Ba3AlS4Cl (Pnma) (temp. 300 K) was studied in r²SCAN+rVV10, where its κ_lat equals 0.85 W/mK, its κL (isotopically pure) equals 0.86 W/mK, its lattice thermal conductivity at a grain size of 100 nm equals 0.70 W/mK, its lattice component of thermal diffusivity equals 0.61 mm²/s, its isochoric heat capacity per unit volume equals 1.39 MJ/(m³ K) and its anharmonic linewidth/frequency (heat-capacity-weighted, %) equals 3.7.
Ba2TmInSe5 (Cmc21) (at 600 K) was studied in r²SCAN+rVV10, where its κ_lat equals 0.92 W/mK, its κL (isotopically pure) equals 0.93 W/mK, its lattice thermal conductivity at a grain size of 100 nm equals 0.79 W/mK, its lattice component of thermal diffusivity equals 0.66 mm²/s, its isochoric heat capacity per unit volume equals 1.40 MJ/(m³ K) and its anharmonic linewidth/frequency (heat-capacity-weighted, %) equals 3.3.
Ba4HfS6 (R-3c) (temp. 600 K) was studied in r²SCAN+rVV10, where its κ_lat (a axis) equals 0.86 W/mK, its lattice thermal conductivity along the b axis equals 0.86 W/mK and its lattice part of the thermal conductivity along c equals 1.1 W/mK.
Within r²SCAN+rVV10, β-ReCl4 (temp. 300 K) is found to have a κ_lat (a axis) of 2.0 W/mK, a lattice thermal conductivity along the b axis of 0.48 W/mK and a lattice part of the thermal conductivity along c of 0.60 W/mK.
Within r2SCAN, SnTa2O6 (C2/c) (temp. 600 K) is found to have a κ_lat of 2.0 W/mK, a κL (isotopically pure) of 2.0 W/mK, a lattice thermal conductivity at a grain size of 100 nm of 1.8 W/mK, a lattice component of thermal diffusivity of 0.67 mm²/s, an isochoric heat capacity per unit volume of 2.96 MJ/(m³ K) and an anharmonic linewidth/frequency (heat-capacity-weighted, %) of 7.7.
BaPd2S4 (P2_1/m) (temp. 300 K) was studied in r2SCAN, where its κ_lat equals 2.8 W/mK, its κL (isotopically pure) equals 2.8 W/mK, its lattice thermal conductivity at a grain size of 100 nm equals 2.0 W/mK, its lattice component of thermal diffusivity equals 1.7 mm²/s, its isochoric heat capacity per unit volume equals 1.67 MJ/(m³ K) and its anharmonic linewidth/frequency (heat-capacity-weighted, %) equals 1.5.
CrSn(PO4)2 (P21/m) (at 600 K) was studied in r²SCAN+U, where its κ_lat (a axis) equals 2.3 W/mK, its lattice thermal conductivity along the b axis equals 2.4 W/mK and its lattice part of the thermal conductivity along c equals 2.3 W/mK.
Within r2SCAN, SrAlSiN3 (P2_1) (temp. 600 K) is found to have a κ_lat of 8.6 W/mK, a κL (isotopically pure) of 8.6 W/mK, a lattice thermal conductivity at a grain size of 100 nm of 5.0 W/mK, a lattice component of thermal diffusivity of 2.9 mm²/s, an isochoric heat capacity per unit volume of 2.98 MJ/(m³ K) and an anharmonic linewidth/frequency (heat-capacity-weighted, %) of 1.9.
Within r²SCAN+rVV10, Cu2WS4 (P-42m) (at 600 K) is found to have a κ_lat of 3.4 W/mK, a κL (isotopically pure) of 3.4 W/mK, a lattice thermal conductivity at a grain size of 100 nm of 2.5 W/mK, a lattice component of thermal diffusivity of 1.8 mm²/s, an isochoric heat capacity per unit volume of 1.87 MJ/(m³ K) and an anharmonic linewidth/frequency (heat-capacity-weighted, %) of 3.9.
CrTiVSe4 (Cm) (temp. 300 K) was studied in r2SCAN, where its κ_lat (a axis) equals 5.1 W/mK, its lattice thermal conductivity along the b axis equals 7.1 W/mK and its lattice part of the thermal conductivity along c equals 5.7 W/mK.
Ho(TeO3)Cl (Pnma) (temp. 300 K) was studied in r2SCAN, where its κ_lat (a axis) equals 0.90 W/mK, its lattice thermal conductivity along the b axis equals 2.8 W/mK and its lattice part of the thermal conductivity along c equals 1.7 W/mK.
Ca2Pb (Pnma) (at 600 K) was studied in r2SCAN, where its κ_lat (a axis) equals 0.57 W/mK, its lattice thermal conductivity along the b axis equals 0.79 W/mK and its lattice part of the thermal conductivity along c equals 0.64 W/mK.
Within r²SCAN+rVV10, Sr2Ca2Sb2O (I4/mmm) (temp. 600 K) is found to have a κ_lat of 2.1 W/mK, a κL (isotopically pure) of 2.1 W/mK, a lattice thermal conductivity at a grain size of 100 nm of 1.6 W/mK, a lattice component of thermal diffusivity of 1.4 mm²/s, an isochoric heat capacity per unit volume of 1.49 MJ/(m³ K) and an anharmonic linewidth/frequency (heat-capacity-weighted, %) of 6.7.
Within r²SCAN+rVV10, Rb2CuTaS4 (Fddd) (at 300 K) is found to have a κ_lat (a axis) of 1.7 W/mK, a lattice thermal conductivity along the b axis of 0.68 W/mK and a lattice part of the thermal conductivity along c of 0.45 W/mK.
Rb4Fe2O5 (C2/c) (temp. 300 K) was studied in r²SCAN+U, where its κ_lat equals 0.91 W/mK, its κL (isotopically pure) equals 0.91 W/mK, its lattice thermal conductivity at a grain size of 100 nm equals 0.83 W/mK, its lattice component of thermal diffusivity equals 0.51 mm²/s, its isochoric heat capacity per unit volume equals 1.80 MJ/(m³ K) and its anharmonic linewidth/frequency (heat-capacity-weighted, %) equals 7.0.
Sr2CaBi2 (P-3m1) (at 600 K) was studied in r²SCAN+rVV10, where its κ_lat equals 0.70 W/mK, its κL (isotopically pure) equals 0.70 W/mK, its lattice thermal conductivity at a grain size of 100 nm equals 0.59 W/mK, its lattice component of thermal diffusivity equals 0.65 mm²/s, its isochoric heat capacity per unit volume equals 1.08 MJ/(m³ K) and its anharmonic linewidth/frequency (heat-capacity-weighted, %) equals 7.6.
Within r2SCAN, TiRhSn (Cm) (temp. 600 K) is found to have a κ_lat of 3.9 W/mK, a κL (isotopically pure) of 4.0 W/mK, a lattice thermal conductivity at a grain size of 100 nm of 2.8 W/mK, a lattice component of thermal diffusivity of 1.8 mm²/s, an isochoric heat capacity per unit volume of 2.20 MJ/(m³ K) and an anharmonic linewidth/frequency (heat-capacity-weighted, %) of 1.5.
Within r2SCAN, NiAs-type MnSe (temp. 300 K) is found to have a κ_lat (a axis) of 2.5 W/mK, a lattice thermal conductivity along the b axis of 2.5 W/mK and a lattice part of the thermal conductivity along c of 3.2 W/mK.
MnSb2O4 (P42/mbc) (at 600 K) was studied in r²SCAN+U, where its κ_lat equals 1.5 W/mK, its κL (isotopically pure) equals 1.5 W/mK, its lattice thermal conductivity at a grain size of 100 nm equals 1.3 W/mK, its lattice component of thermal diffusivity equals 0.62 mm²/s, its isochoric heat capacity per unit volume equals 2.37 MJ/(m³ K) and its anharmonic linewidth/frequency (heat-capacity-weighted, %) equals 6.2.
Within r²SCAN+rVV10, BaAsF (Cmcm) (temp. 300 K) (remark: metallic, and in good metals electrons carry most of the heat; the lattice part leaves out scattering by electrons, so may be too high) is found to have a κ_lat of 3.4 W/mK, a κL (isotopically pure) of 3.4 W/mK, a lattice thermal conductivity at a grain size of 100 nm of 2.6 W/mK, a lattice component of thermal diffusivity of 2.0 mm²/s, an isochoric heat capacity per unit volume of 1.67 MJ/(m³ K) and an anharmonic linewidth/frequency (heat-capacity-weighted, %) of 2.4.
Ga3O3(AsO4) (R3m) (at 300 K) was studied in r2SCAN, where its κ_lat equals 4.9 W/mK, its κL (isotopically pure) equals 4.9 W/mK, its lattice thermal conductivity at a grain size of 100 nm equals 3.5 W/mK, its lattice component of thermal diffusivity equals 1.9 mm²/s, its isochoric heat capacity per unit volume equals 2.60 MJ/(m³ K) and its anharmonic linewidth/frequency (heat-capacity-weighted, %) equals 3.3.
Within r²SCAN+U, Ca2V3O8 (C2/m) (temp. 300 K) is found to have a κ_lat of 5.8 W/mK, a κL (isotopically pure) of 5.8 W/mK, a lattice thermal conductivity at a grain size of 100 nm of 4.1 W/mK, a lattice component of thermal diffusivity of 2.2 mm²/s, an isochoric heat capacity per unit volume of 2.59 MJ/(m³ K) and an anharmonic linewidth/frequency (heat-capacity-weighted, %) of 3.5.
NiMnFeS3 (P21/m) (at 300 K) was studied in r²SCAN+rVV10 (remark: metallic, and in good metals electrons carry most of the heat; the lattice part leaves out scattering by electrons, so may be too high), where its κ_lat equals 3.4 W/mK, its κL (isotopically pure) equals 3.4 W/mK, its lattice thermal conductivity at a grain size of 100 nm equals 2.3 W/mK, its lattice component of thermal diffusivity equals 1.6 mm²/s, its isochoric heat capacity per unit volume equals 2.17 MJ/(m³ K) and its anharmonic linewidth/frequency (heat-capacity-weighted, %) equals 3.4.
GdBiO3 (R-3) (temp. 300 K) was studied in r2SCAN, where its κ_lat (a axis) equals 3.4 W/mK, its lattice thermal conductivity along the b axis equals 3.4 W/mK and its lattice part of the thermal conductivity along c equals 2.9 W/mK.